When antiperovskite Na3OI (+1.2% isotropic strain within the (001) plane) is calculated with SevenNet-0 (machine-learned potential), the energy relative to the unstrained cell is 1.221 meV/atom and the mean in-plane stress, positive in tension is 0.750 GPa.

We ran DFT-PBE on ordered Ge1.5Si1.5N4 [P-6, No. 174] (+1% isotropic strain within the (0001) plane) and found that its energy relative to the unstrained cell is 3.117 meV/atom and its mean in-plane stress, positive in tension is 4.455 GPa.

When ordered Ta0.2Nb0.8N [P-6m2, No. 187] (+1% [11-20] uniaxial strain) is calculated with DFT-r2SCAN, the energy relative to the unstrained cell is 1.583 meV/atom and the uniaxial stress, positive in tension is 4.985 GPa.

We ran DFT-PBE on Si2CGe [R3m] (+1.6% biaxial strain in the (0001) plane, other dimensions held) (remark: doubtful) and found that its energy relative to the unstrained cell is 3.286 meV/atom.

When ordered Mg0.2Zn0.8O [I-4m2, No. 119] (-2.25% [001] uniaxial strain) is calculated with DFT-PBEsol, the energy relative to the unstrained cell is 1.049 meV/atom.

When CrNbO4 [I-4m2] (-0.5% biaxial strain in the (110) plane) is calculated with SevenNet-l3i5 (machine-learned potential), the energy relative to the unstrained cell is 0.336 meV/atom and the mean in-plane stress, positive in tension is -0.838 GPa.

When ordered InP0.4As0.4Sb0.2 [Imm2, No. 44] (+3% isotropic strain within the (001) plane) is calculated with DFT-PBE, the energy relative to the unstrained cell is 10.78 meV/atom and the mean in-plane stress, positive in tension is 1.899 GPa.

When ordered Sn0.5Si0.5O2 [P2_1, No. 4] (+3.6% [100] uniaxial strain) is calculated with rigid-ion Morse (force field) (remark: doubtful: it relaxed to a cell whose proportions differ from the given one's by over 8%), the energy relative to the unstrained cell is 2.012 meV/atom and the uniaxial stress, positive in tension is 1.067 GPa.

When B1 PbSe (-0.8% [110] uniaxial strain) is calculated with DFT-PBEsol, the energy relative to the unstrained cell is 0.329 meV/atom and the uniaxial stress, positive in tension is -0.452 GPa.

We ran PET-MAD-S 1.6 (machine-learned potential) on Sc2PbS4 [Pnma, No. 62] (+1.2% isotropic strain within the (001) plane) and found that its energy relative to the unstrained cell is 2.032 meV/atom and its mean in-plane stress, positive in tension is 1.239 GPa.

We ran DFT-r2SCAN on Rb2NaAgTi2O6 [C2, No. 5] (under +2.25% shear between [001] and [010]) and found that its energy relative to the unstrained cell is 0.537 meV/atom and its shear stress is 0.553 GPa.

We ran DFT-r2SCAN on corundum-type Mg4Ta2O9 (+3% isotropic strain within the (11-20) plane) and found that its energy relative to the unstrained cell is 17.02 meV/atom and its mean in-plane stress, positive in tension is 8.396 GPa.

When WMoS3Se [P3m1] (+0.8% biaxial strain in the (0001) plane) is calculated with PET-OMAD-S+D3(BJ) (machine-learned potential), the energy relative to the unstrained cell is 2.047 meV/atom and the mean in-plane stress, positive in tension is 2.339 GPa.

When InGaAs2 [Cm] (-3% biaxial strain in the (001) plane) is calculated with DFT-PBEsol (remark: doubtful), the energy relative to the unstrained cell is 18.66 meV/atom.

When OsGe [P2_13, No. 198] (-0.8% isotropic strain within the (111) plane) is calculated with DFT-PBE, the energy relative to the unstrained cell is 2.379 meV/atom and the mean in-plane stress, positive in tension is -3.186 GPa.

When Se2S [C2, No. 5] (-2% isotropic strain within the (001) plane) is calculated with PET-OMAD-S+D3(BJ) (machine-learned potential) (remark: doubtful: it relaxed to a cell whose proportions differ from the given one's by over 8%), the energy relative to the unstrained cell is 1.796 meV/atom and the mean in-plane stress, positive in tension is -0.726 GPa.

We ran PW91 on Al4P3As [Amm2] (-3.6% biaxial strain in the (001) plane, other dimensions held) and found that its energy relative to the unstrained cell is 33.67 meV/atom and its mean in-plane stress, positive in tension is -7.513 GPa.

When otavite (CdCO3) [R-3c] (-1.2% biaxial strain in the (10-10) plane) is calculated with PET-OMat-S (machine-learned potential), the energy relative to the unstrained cell is 1.353 meV/atom and the mean in-plane stress, positive in tension is -1.494 GPa.

We ran PET-OMAD-S (machine-learned potential) on ordered Na0.5Li0.5C [Imm2, No. 44] (+3% isotropic strain within the (010) plane) and found that its energy relative to the unstrained cell is 3.850 meV/atom and its mean in-plane stress, positive in tension is 1.316 GPa.

We ran DFT (LDA) on SnOS [P213] (+3% uniaxial strain along [110], other dimensions held) and found that its energy relative to the unstrained cell is 5.211 meV/atom and its uniaxial stress, positive in tension is 3.438 GPa.

We ran rev-vdW-DF2 on ordered W0.5Mo0.5Te2 [P-6m2, No. 187] (-1.6% isotropic strain within the (0001) plane) (remark: doubtful) and found that its energy relative to the unstrained cell is 6.521 meV/atom.

We ran DFT-PBEsol on YScAlN3 [Imm2, No. 44] (-3% isotropic strain within the (010) plane) and found that its energy relative to the unstrained cell is 31.44 meV/atom and its mean in-plane stress, positive in tension is -15.63 GPa.

When AuCd3 [Pm-3m] (+1.6% biaxial strain in the (001) plane, other dimensions held) is calculated with MACE-MPA-0 (machine-learned potential), the energy relative to the unstrained cell is 4.208 meV/atom and the mean in-plane stress, positive in tension is 1.955 GPa.

We ran DFT-PBEsol on low quartz (SiO2) (+2.4% (0001) biaxial strain, out-of-plane dimension fixed) and found that its energy relative to the unstrained cell is 2.477 meV/atom and its mean in-plane stress, positive in tension is 1.594 GPa.

We ran rVV10 on Li5TaO5 [C2/m, No. 12] (+1.5% [100] uniaxial strain) and found that its energy relative to the unstrained cell is 0.819 meV/atom and its uniaxial stress, positive in tension is 2.043 GPa.

When AuAg3 [Cmmm, No. 65] (+3% [001] uniaxial strain) is calculated with EAM (force field), the energy relative to the unstrained cell is 3.931 meV/atom and the uniaxial stress, positive in tension is 2.259 GPa.

We ran PET-OMAD-S (machine-learned potential) on a nanosheet of As (biaxial strain ε_∥ = +1%) and found that its energy relative to the unstrained cell is 1.387 meV/atom and its mean in-plane stress, positive in tension is 0.549 N/m.

When PbGeC2 [P-4m2, No. 115] (ε = +2% along [110], all other strain components zero) is calculated with DFT-PBE, the energy relative to the unstrained cell is 3.749 meV/atom and the uniaxial stress, positive in tension is 3.818 GPa.

We ran GFN1-xTB (tight binding) on Ru9Rh [P-6m2, No. 187] (-3% isotropic strain within the (0001) plane) and found that its energy relative to the unstrained cell is 42.05 meV/atom and its mean in-plane stress, positive in tension is -17.18 GPa.

We ran DFT (LDA) on Al3NPAs [P3m1, No. 156] (-0.8% isotropic strain within the (0001) plane) and found that its energy relative to the unstrained cell is 1.334 meV/atom and its mean in-plane stress, positive in tension is -1.565 GPa.

When Al4PAs3 [Pmm2] (-2.4% biaxial strain in the (001) plane, other dimensions held) is calculated with DFT-PBEsol, the energy relative to the unstrained cell is 14.57 meV/atom and the mean in-plane stress, positive in tension is -4.535 GPa.

We ran SevenNet-0 (machine-learned potential) on TaWMo2N2 [P2_1/m, No. 11] (-1.5% [100] uniaxial strain) and found that its energy relative to the unstrained cell is 1.373 meV/atom and its uniaxial stress, positive in tension is -2.423 GPa.